amorphous Ga-Zn-O with Ga:Zn = 1:1, O vacancy (charge +1; the missing O was bonded to 1 Ga and 2 Zn; nearest metals Ga at 1.6 Å, Zn at 1.8 Å, Zn at 2.3 Å, Ga at 3.1 Å and Ga at 3.5 Å)
functional: r2SCAN meta-GGA
remark: not checked against measurements; a learned potential made the glass; this form is never the stable one in HSE06
rms width of the whole ESR spectrum from In, Ga and H hyperfine coupling: 79.8 mT
root-mean-square width of the entire electron spin resonance spectrum arising from indium, gallium and hydrogen hyperfine interactions (neglecting the nucleus that broadens it most): 0.8 mT
spin PR (fraction of the ~160-atom supercell): 0.040

a-In–Ga–Zn–O with cation ratio In:Ga:Zn = 1:3:2, interstitial H (charge 0; with a neutral H atom or a hole on O)
functional: LAK on r²SCAN geometries
remark: not checked against measurements; a learned potential made the glass; such forms are almost never the stable ones; most sites ionize in HSE06
square root of the second central moment of the full In, Ga and H EPR hyperfine pattern (mean over 9 sites): 19.9 mT
second-moment width √M2 of the whole EPR spectrum from In, Ga and H hyperfine couplings (lowest of 9 sites): 7.0 mT
largest overall EPR linewidth (standard deviation) from In, Ga and H hyperfine interactions across 9 sites: 42.2 mT
site-to-site scatter (1σ, 9 sites) in the standard deviation of the entire EPR pattern arising from In, Ga and H hyperfine interactions: 10.0 mT

amorphous In-Ga-O with In:Ga = 1:5, O vacancy (charge +1; the missing O was bonded to 3 Ga; nearest metals Ga at 1.7 Å, Ga at 1.9 Å, Ga at 2.2 Å, Ga at 3.4 Å and Ga at 3.5 Å)
functional: HSE06 on r²SCAN geometries
remark: not checked against measurements; a learned potential made the glass; this form is never the stable one in HSE06
rms width of the whole ESR spectrum from In, Ga and H hyperfine coupling: 64.8 mT
root-mean-square width of the entire electron spin resonance spectrum arising from indium, gallium and hydrogen hyperfine interactions (neglecting the nucleus that broadens it most): 39.3 mT
spin PR (fraction of the ~180-atom supercell): 0.038

a-In–Ga–Zn–O with cation ratio In:Ga:Zn = 3:1:1, O vacancy holding two H (charge +1; as two H on metals; the missing O was bonded to 1 In and 3 Zn; nearest metals Zn at 2.0 Å, Zn at 2.1 Å, In at 2.2 Å, Zn at 2.8 Å and Zn at 3.3 Å)
functional: HSE06 on r²SCAN geometries
remark: not checked against measurements; a learned potential made the glass; the structure isn't a minimum in HSE06; this form is never the stable one in HSE06
rms width of the whole ESR spectrum from In, Ga and H hyperfine coupling: 15.3 mT
root-mean-square width of the entire electron spin resonance spectrum arising from indium, gallium and hydrogen hyperfine interactions (neglecting the nucleus that broadens it most): 6.7 mT
spin PR (fraction of the ~170-atom supercell): 0.045

a-In–Ga–Zn–O with cation ratio In:Ga:Zn = 1:3:6, interstitial H (charge 0; as H on metal; nearest metals Zn at 1.8 Å, Zn at 1.8 Å, Ga at 2.9 Å, Ga at 2.9 Å and Zn at 3.2 Å)
functional: HSE06 on r²SCAN geometries
remark: not checked against measurements; a learned potential made the glass; the structure isn't a minimum in HSE06; this form is never the stable one in HSE06
rms width of the whole ESR spectrum from In, Ga and H hyperfine coupling: 16.0 mT
root-mean-square width of the entire electron spin resonance spectrum arising from indium, gallium and hydrogen hyperfine interactions (neglecting the nucleus that broadens it most): 1.6 mT
spin PR (fraction of the ~150-atom supercell): 0.034

a-In–Ga–Zn–O with cation ratio In:Ga:Zn = 5:1:3, O vacancy (charge +1; the missing O was bonded to 4 In; nearest metals In at 2.0 Å, In at 2.0 Å, In at 2.3 Å, In at 3.6 Å and In at 3.7 Å)
functional: LAK on r²SCAN geometries
remark: not checked against measurements; a learned potential made the glass; it may ionize in a larger cell; this form is never the stable one in HSE06
rms width of the whole ESR spectrum from In, Ga and H hyperfine coupling: 185.8 mT
root-mean-square width of the entire electron spin resonance spectrum arising from indium, gallium and hydrogen hyperfine interactions (neglecting the nucleus that broadens it most): 119.8 mT
spin PR (fraction of the ~170-atom supercell): 0.087

low-density non-crystalline InGaZnO4 (mass density 5.24 g/cm³), O vacancy (charge +1; the missing O was bonded to 2 Ga and 1 Zn; nearest metals Ga at 1.8 Å, Ga at 1.8 Å, Zn at 2.2 Å, Ga at 3.2 Å and In at 3.4 Å)
functional: LAK on r²SCAN geometries
remark: not checked against measurements; a learned potential made the glass; this form is never the stable one in HSE06
rms width of the whole ESR spectrum from In, Ga and H hyperfine coupling: 53.3 mT
root-mean-square width of the entire electron spin resonance spectrum arising from indium, gallium and hydrogen hyperfine interactions (neglecting the nucleus that broadens it most): 18.9 mT
spin PR (fraction of the ~170-atom supercell): 0.052

amorphous In-Ga oxide (In:Ga = 1:1), O vacancy (charge +1; the missing O was bonded to 3 In and 1 Ga; nearest metals Ga at 1.8 Å, In at 2.3 Å, In at 2.6 Å, In at 2.7 Å and Ga at 3.6 Å)
functional: HSE06 on r²SCAN geometries
remark: not checked against measurements; a learned potential made the glass; this form is never the stable one in HSE06
rms width of the whole ESR spectrum from In, Ga and H hyperfine coupling: 99.4 mT
root-mean-square width of the entire electron spin resonance spectrum arising from indium, gallium and hydrogen hyperfine interactions (neglecting the nucleus that broadens it most): 26.3 mT
spin PR (fraction of the ~180-atom supercell): 0.030

amorphous In-Zn-O with In:Zn = 1:1, interstitial H (charge 0; as H on metal; nearest metals Zn at 1.8 Å, Zn at 1.8 Å, Zn at 2.9 Å, Zn at 3.1 Å and In at 3.6 Å)
functional: LAK on r²SCAN geometries
remark: not checked against measurements; a learned potential made the glass; this form is never the stable one in HSE06
rms width of the whole ESR spectrum from In, Ga and H hyperfine coupling: 15.5 mT
root-mean-square width of the entire electron spin resonance spectrum arising from indium, gallium and hydrogen hyperfine interactions (neglecting the nucleus that broadens it most): 9.0 mT
spin PR (fraction of the ~160-atom supercell): 0.046

amorphous Ga-Zn oxide (Ga:Zn = 2:1), O vacancy holding one H (charge 0; as H on metal; the missing O was bonded to 2 Ga and 2 Zn; nearest metals Zn at 1.7 Å, Ga at 2.1 Å, Zn at 2.4 Å, Ga at 2.5 Å and Ga at 3.5 Å)
functional: r2SCAN meta-GGA
remark: not checked against measurements; a learned potential made the glass; this form is never the stable one in HSE06
rms width of the whole ESR spectrum from In, Ga and H hyperfine coupling: 72.7 mT
root-mean-square width of the entire electron spin resonance spectrum arising from indium, gallium and hydrogen hyperfine interactions (neglecting the nucleus that broadens it most): 34.7 mT
spin PR (fraction of the ~170-atom supercell): 0.047

a-In–Ga–Zn–O with cation ratio In:Ga:Zn = 2:1:3, O vacancy (charge +1; the missing O was bonded to 2 In and 1 Zn; nearest metals In at 2.1 Å, In at 2.3 Å, Zn at 2.3 Å, In at 3.0 Å and In at 3.2 Å)
functional: HSE06 on r²SCAN geometries
remark: not checked against measurements; a learned potential made the glass; this form is never the stable one in HSE06
rms width of the whole ESR spectrum from In, Ga and H hyperfine coupling: 364.1 mT
root-mean-square width of the entire electron spin resonance spectrum arising from indium, gallium and hydrogen hyperfine interactions (neglecting the nucleus that broadens it most): 19.9 mT
spin PR (fraction of the ~160-atom supercell): 0.039

amorphous-phase Ga2O3, O vacancy (charge +1; the missing O was bonded to 3 Ga; nearest metals Ga at 1.6 Å, Ga at 2.8 Å, Ga at 2.9 Å, Ga at 3.2 Å and Ga at 3.3 Å)
functional: r2SCAN meta-GGA
remark: not checked against measurements; a learned potential made the glass; this form is never the stable one in HSE06
rms width of the whole ESR spectrum from In, Ga and H hyperfine coupling: 208.1 mT
root-mean-square width of the entire electron spin resonance spectrum arising from indium, gallium and hydrogen hyperfine interactions (neglecting the nucleus that broadens it most): 7.0 mT
spin PR (fraction of the ~180-atom supercell): 0.018